{"formula": "pyrophanite (manganese titanate)", "case": "(0001) biaxial strain, ε_∥ = -4.5%, ε_⊥ = 0", "xc": "DFT (PBEsol)", "average nearest-neighbor distance [angstrom]": 1.881, "minimum distance from Ti to its nearest neighbors [angstrom]": 1.859, "longest Ti–neighbour distance in the first coordination sphere [angstrom]": 2.033}
{"formula": "Sn3SiGe4", "sg": "P3m1", "case": "+3% uniaxial strain along [0001], other dimensions held", "xc": "DFT (PBE)", "average nearest-neighbor distance [angstrom]": 2.617, "minimum distance from Sn to its nearest neighbors [angstrom]": 2.658, "longest Sn–neighbour distance in the first coordination sphere [angstrom]": 2.800}
{"formula": "InB2PAs2", "sg": "P3m1", "case": "on the lattice of GaB2PAs2", "xc": "r2SCAN meta-GGA", "average nearest-neighbor distance [angstrom]": 2.044, "mean In-site bond distance (CN = 4) [angstrom]": 2.393}
{"formula": "Hf2ZrS4Se2", "case": "nanosheet, uniaxially strained by +3.2% along a shortest lattice vector, transverse dimensions unchanged", "xc": "r2SCAN meta-GGA", "average nearest-neighbor distance [angstrom]": 2.572, "out-of-plane distance between the outermost atoms [angstrom]": 3.114, "minimum distance from S to its nearest neighbors [angstrom]": 2.532, "longest S–neighbour distance in the first coordination sphere [angstrom]": 2.593}
{"formula": "Ba3W2O9", "sg": "R-3c", "case": "+0.75% [1-100]/[0001] shear strain", "xc": "DFT-LDA", "average nearest-neighbor distance [angstrom]": 2.078, "minimum distance from O to its nearest neighbors [angstrom]": 1.817, "longest O–neighbour distance in the first coordination sphere [angstrom]": 2.070}
{"formula": "HfZr2CN2", "sg": "Imm2", "case": "+3.6% [010]/[100] shear strain", "xc": "DFT (PBEsol)", "average nearest-neighbor distance [angstrom]": 2.274, "minimum distance from Hf to its nearest neighbors [angstrom]": 2.257, "longest Hf–neighbour distance in the first coordination sphere [angstrom]": 2.284}
{"formula": "CePtSi2", "sg": "Cmcm", "case": "(100) biaxial strain, ε_∥ = +1%, ε_⊥ = 0", "xc": "DFT (PBE)", "average nearest-neighbor distance [angstrom]": 2.621, "minimum distance from Si to its nearest neighbors [angstrom]": 2.435, "longest Si–neighbour distance in the first coordination sphere [angstrom]": 2.458}
{"formula": "MgSnAs2", "sg": "R3m", "case": "-4.5% [0001] uniaxial strain, lateral dimensions fixed", "xc": "DFT (PBEsol)", "average nearest-neighbor distance [angstrom]": 2.541, "minimum distance from Sn to its nearest neighbors [angstrom]": 2.526, "longest Sn–neighbour distance in the first coordination sphere [angstrom]": 2.700}
{"formula": "CdSMoO6", "case": "nanosheet", "xc": "r2SCAN meta-GGA", "average nearest-neighbor distance [angstrom]": 1.743, "out-of-plane distance between the outermost atoms [angstrom]": 7.718, "lattice parameter a [angstrom]": 5.198, "mean S-site bond distance (CN = 4) [angstrom]": 1.808}
{"formula": "TaWSe4", "case": "nanosheet", "xc": "DFT (PBEsol)", "average nearest-neighbor distance [angstrom]": 2.542, "out-of-plane distance between the outermost atoms [angstrom]": 3.385, "lattice parameter a [angstrom]": 3.354, "unit-cell parameter b [angstrom]": 5.813, "mean Se-site bond distance (CN = 3) [angstrom]": 2.555}
{"formula": "ScZn3C2", "sg": "P6/mmm", "case": "using the LaZn3C2 cell parameters", "xc": "DFT (PBE)", "average nearest-neighbor distance [angstrom]": 2.419, "mean Sc-site bond distance (CN = 20) [angstrom]": 3.176}
{"formula": "ordered GeS0.125Se0.875", "sg": "Cm", "case": "(001) biaxial strain, ε_∥ = +2.4%, ε_⊥ = 0", "xc": "rev-vdW-DF2", "average nearest-neighbor distance [angstrom]": 2.555, "minimum distance from S to its nearest neighbors [angstrom]": 2.446, "longest S–neighbour distance in the first coordination sphere [angstrom]": 2.505}
{"formula": "PbCo2GeO6", "sg": "P4mm", "case": "using the PbTi2GeO6 cell parameters", "xc": "rev-vdW-DF2", "average nearest-neighbor distance [angstrom]": 1.933, "average Co-site bond length (first coordination sphere) [angstrom]": 1.715}
{"formula": "CdTa2O6", "sg": "P42/mnm", "case": "on the lattice of MgTa2O6", "xc": "DFT (PBEsol)", "average nearest-neighbor distance [angstrom]": 1.964, "mean Cd-site bond distance (CN = 6) [angstrom]": 2.186}
{"formula": "zinc indium sulfide (ZnIn2S4)", "case": "nanosheet, ε_biax = -2.4% in plane", "xc": "DFT (PBE)", "average nearest-neighbor distance [angstrom]": 2.413, "out-of-plane distance between the outermost atoms [angstrom]": 9.938, "minimum distance from Zn to its nearest neighbors [angstrom]": 2.233, "longest Zn–neighbour distance in the first coordination sphere [angstrom]": 2.233}
{"formula": "ordered Li0.8Na0.2F", "sg": "I4/mmm", "case": "+3.38% [001]/[100] shear strain", "xc": "DFT (PBEsol)", "average nearest-neighbor distance [angstrom]": 1.969, "minimum distance from Li to its nearest neighbors [angstrom]": 1.928, "longest Li–neighbour distance in the first coordination sphere [angstrom]": 2.222}
{"formula": "EuCd", "sg": "R-3m", "case": "using the CaCd cell parameters", "xc": "DFT (PBEsol)", "average nearest-neighbor distance [angstrom]": 3.254, "mean Eu-site bond distance (CN = 6) [angstrom]": 3.254}
{"formula": "ordered Hg0.2Zn0.8Se0.8Te0.2", "sg": "Imm2", "case": "(001) biaxial strain, ε_∥ = +2.4%, ε_⊥ = 0", "xc": "DFT (PBE)", "average nearest-neighbor distance [angstrom]": 2.580, "minimum distance from Te to its nearest neighbors [angstrom]": 2.678, "longest Te–neighbour distance in the first coordination sphere [angstrom]": 2.679}
{"formula": "hafnium diselenide (HfSe2)", "case": "nanosheet, +1.6% in-plane uniaxial strain perpendicular to the shortest lattice vector", "xc": "DFT-LDA", "average nearest-neighbor distance [angstrom]": 2.636, "out-of-plane distance between the outermost atoms [angstrom]": 3.099, "minimum distance from Se to its nearest neighbors [angstrom]": 2.636, "longest Se–neighbour distance in the first coordination sphere [angstrom]": 2.649, "lateral strain ε_lat (in-plane) [%]": -0.291}
{"formula": "ordered Ta0.4Nb0.6C", "sg": "R-3m", "case": "using the Ta2Nb3N5 cell parameters", "xc": "r2SCAN meta-GGA", "average nearest-neighbor distance [angstrom]": 2.199, "mean C-site bond distance (CN = 6) [angstrom]": 2.203}
{"formula": "NiRu2Co", "sg": "P-6m2", "case": "using the MoRu2Co cell parameters", "xc": "DFT (PBEsol)", "average nearest-neighbor distance [angstrom]": 2.597, "mean Ni-site bond distance (CN = 12) [angstrom]": 2.669}
{"formula": "PtAgSn2", "sg": "P-3m1", "case": "using the PtCuSn2 cell parameters", "xc": "DFT (PBE)", "average nearest-neighbor distance [angstrom]": 2.679, "mean Ag-site bond distance (CN = 8) [angstrom]": 2.772}
{"formula": "ordered InTe0.25Se0.375S0.375", "sg": "Pm", "case": "(001) biaxial strain, ε_∥ = +1.5%, ε_⊥ = 0", "xc": "PBE+D3(BJ)", "average nearest-neighbor distance [angstrom]": 2.629, "minimum distance from S to its nearest neighbors [angstrom]": 2.542, "longest S–neighbour distance in the first coordination sphere [angstrom]": 2.588}
{"formula": "CuAlSn", "sg": "I4mm", "case": "using the CuInSn cell parameters", "xc": "DFT (PBEsol)", "average nearest-neighbor distance [angstrom]": 2.753, "mean Al-site bond distance (CN = 13) [angstrom]": 3.103}
{"formula": "CoSi", "sg": "Pm-3m", "case": "on the lattice of OsSi", "xc": "DFT (PBEsol)", "average nearest-neighbor distance [angstrom]": 2.541, "mean Co-site bond distance (CN = 8) [angstrom]": 2.541}
{"formula": "BiAs3Se2Te4", "sg": "Imm2", "case": "using the BiP3Se2Te4 cell parameters", "xc": "r2SCAN meta-GGA", "average nearest-neighbor distance [angstrom]": 2.855, "mean As-site bond distance (CN = 6) [angstrom]": 2.916}
{"formula": "CoPt2Al", "sg": "R3m", "case": "on the lattice of CoPt2Ni", "xc": "DFT (PBEsol)", "average nearest-neighbor distance [angstrom]": 2.505, "mean Al-site bond distance (CN = 12) [angstrom]": 2.581}
{"formula": "calcium chloride (CaCl2)", "sg": "R-3m", "case": "using the CdCl2 cell parameters", "xc": "PBE+D3(BJ)", "average nearest-neighbor distance [angstrom]": 2.686, "mean Ca-site bond distance (CN = 6) [angstrom]": 2.686}
{"formula": "InYAl2N4", "sg": "P-42m", "case": "(110) biaxial strain, ε_∥ = +1.5%, ε_⊥ = 0", "xc": "DFT (PBE)", "average nearest-neighbor distance [angstrom]": 2.032, "minimum distance from Al to its nearest neighbors [angstrom]": 1.964, "longest Al–neighbour distance in the first coordination sphere [angstrom]": 1.980}
{"formula": "Sc3B5N8", "sg": "Imm2", "case": "on the lattice of Al3B5N8", "xc": "PBE+D3(BJ)", "average nearest-neighbor distance [angstrom]": 1.589, "mean Sc-site bond distance (CN = 3) [angstrom]": 1.967}
{"formula": "MoSeTe", "case": "nanosheet, uniaxially strained in-plane by +1.5%, normal to a shortest lattice vector, remaining dimensions unchanged", "xc": "DFT (PBE)", "average nearest-neighbor distance [angstrom]": 2.616, "out-of-plane distance between the outermost atoms [angstrom]": 3.464, "minimum distance from Mo to its nearest neighbors [angstrom]": 2.562, "longest Mo–neighbour distance in the first coordination sphere [angstrom]": 2.734}
{"formula": "PbGa2Te4", "case": "nanosheet", "xc": "DFT (PBEsol)", "average nearest-neighbor distance [angstrom]": 2.858, "out-of-plane distance between the outermost atoms [angstrom]": 10.51, "lattice parameter a [angstrom]": 4.088, "mean Ga-site bond distance (CN = 6) [angstrom]": 2.856}